* CuCNS (P63mc), W substituting for Cu, 1 in 8: r²SCAN net spin moment of the cell 0.999 μB, largest spin moment on one atom 0.359 μB